DFT results

We ran HSE06 on the (11-21) CdI2-type TiCl2 surface (outermost layer Cl, subsurface Ti, from the bulk band edges) and found that its electron affinity is 2.4 eV.
Experimentally, BeO (P63mc) has an electron affinity of 1.5 eV. When the (001) beta-BeO surface (outermost layer BeO, subsurface BeO, from the bulk band edges) is calculated with HSE06, the electron affinity is -0.8 eV.